trigonal V₂Mo₃Cr₄ intermetallic (P3̄m1), (101̄0) surface plane, 14.5 Å thick film by PBEsol -> D(E) averaged from about 0.2 eV below to about 0.2 eV above EF 0.705 states/eV per atom
hexagonal TaNiGa intermetallic (P6̄m2), (112̄0) surface plane, 6.2 Å thick film by PBEsol -> D(E) averaged from about 0.2 eV below to about 0.2 eV above EF 0.962 states/eV per atom
monoclinic Ag₈Cu intermetallic (C2/m), (100) surface plane, 8.7 Å thick film by vdW-DF3-opt2 (remark: doubtful) -> D(E) averaged from about 0.2 eV below to about 0.2 eV above EF 0.308 states/eV per atom
(101) tetragonal sodium iron phosphide NaFeP surface (P4/nmm), 13.1 Å thick film by PBEsol -> D(E) averaged from about 0.2 eV below to about 0.2 eV above EF 0.556 states/eV per atom, spin polarisation near the Fermi level -10.53 %, maximum local spin moment 1.447 Bohr magnetons
Hf2CrSi2 (P4/mbm), (100) surface, 12.8 Å film by PBEsol -> D(E) averaged from about 0.2 eV below to about 0.2 eV above EF 0.561 states/eV per atom, spin polarisation near the Fermi level -15.78 %, maximum local spin moment 2.097 Bohr magnetons
Mn2CoAl2B2 (Cmmm) by PBEsol -> D(E) averaged from about 0.2 eV below to about 0.2 eV above EF 0.479 states/eV per atom, spin polarisation near the Fermi level 24.26 %, arithmetic mean of the Voigt and Reuss shear moduli 147.4 GPa, Young's modulus (Voigt–Reuss–Hill average) 361.4 GPa, maximum local spin moment 0.330 Bohr magnetons, Poisson's ratio (Voigt–Reuss–Hill average) 0.226
(001) monoclinic zirconium tantalum oxide ZrTaO₄ surface (P2₁/c), 7.9 Å thick film by HSE06 -> D(E) averaged from about 0.2 eV below to about 0.2 eV above EF 0.326 states/eV per atom
monoclinic Ba₂Cu₄Zn₅ intermetallic (C2/m), (100) surface plane, 10.2 Å thick film by rev-vdW-DF2 -> D(E) averaged from about 0.2 eV below to about 0.2 eV above EF 0.448 states/eV per atom